Si/amorphous Ti0.50Si0.50 interface (sample 13) with S in place of Si at site 2 of layer 1 (neighboring atoms: 2 Ti and 3 Si) by r2SCAN meta-GGA → extra volume due to the impurity atom 6.33 Å3, residual energy E_res after removing the dopant 0.00015 eV, magnitude of the residual volume change after removing the dopant 0.41 Å3
P replacing Ge at site 6 of an amorphous Ti0.50(Si,Ge)0.50 film in contact with Si0.5Ge0.5 (sample 4, coordination: 7 Ti, 1 Ge, 1 Si) by r2SCAN meta-GGA → extra volume due to the impurity atom 0.234 Å3, residual energy E_res after removing the dopant 0.00086 eV, magnitude of the residual volume change after removing the dopant 0.19 Å3
Ga_Ge on the film side of the a-Ti0.33(Si,Ge)0.67/Si0.5Ge0.5 interface (site 3, coordinated by 4 Ti and 2 Si, sample 3) by r2SCAN meta-GGA → extra volume due to the impurity atom 0.450 Å3, residual energy E_res after removing the dopant 0.00088 eV, magnitude of the residual volume change after removing the dopant 0.052 Å3
sample 23 of the contact of amorphous Ti0.50Si0.50 on silicon with Si replaced by B at plane 2, site 1 (4 Si neighbours) by r2SCAN meta-GGA → extra volume due to the impurity atom -9.98 Å3, residual energy E_res after removing the dopant 8e-05 eV, magnitude of the residual volume change after removing the dopant 0.11 Å3
In substituting for Si in plane 2 (site 2, 4 Si neighbors) at the a-Ti0.50Si0.50/Si interface, wide sample 4 by r2SCAN meta-GGA → extra volume due to the impurity atom 6.22 Å3, residual energy E_res after removing the dopant 0.00056 eV, magnitude of the residual volume change after removing the dopant 0.24 Å3
As for Si in plane 5 (site 1, with 1 Ge and 3 Si as neighbours) at a contact of amorphous Ti0.33(Si,Ge)0.67 on Si0.5Ge0.5, sample 4 by r2SCAN meta-GGA → extra volume due to the impurity atom 2.65 Å3, residual energy E_res after removing the dopant 0.00037 eV, magnitude of the residual volume change after removing the dopant 0.042 Å3